First-principles data

At the r2SCAN+rVV10 level, the etch step (*CH2)SiF2(CH3) + H2O(g) → *CH3 + SiF2(CH3)(OH)(g) (H2O breaking the last Si-C back bond) on α-cristobalite SiO2(101) with 4.9 single silanols per nm² (1.63 nm² cell) shows a length of the new carbon–hydrogen bond in the reaction product of 1.09 Å.